Calculated properties

r²SCAN gives Pr3OsO7 (Cmcm) a net moment without 4f moments of 0.00 μB per formula unit.